## substrate-free Hf0.5Zr0.5O2 film 6 cation layers thick, cut parallel to the (001) plane of the monoclinic P21/c crystal, Hf–Zr plane-alternated film, 2×1 periodicity, bare, 1 Be_Hf and 1 V_O per cell of area 53 Å², dopants in the middle layers
one-shot HSE06 on r2SCAN+rVV10 orbitals and geometries results
remark: not checked against measurements
incorporation energy per Be dopant from wurtzite BeO, with monoclinic HfO2 as by-product: 2.354 eV per Be

## slab model of the orthorhombic Pca21 ZrO2 (001) surface (free-standing, 6 cation layers), polar c axis, 1×2 supercell, 2 OH⁻ adsorbed on the positive surface and as many H⁺ on the negative, 1 Be substituting for Zr and 1 O vacancy, all per 53 Å² cell, dopants in the central layers
one-shot HSE06 on r2SCAN+rVV10 orbitals and geometries results
remark: not checked against measurements; includes a rearrangement of a face
incorporation energy per Be dopant from wurtzite BeO, with monoclinic ZrO2 as by-product: 1.203 eV per Be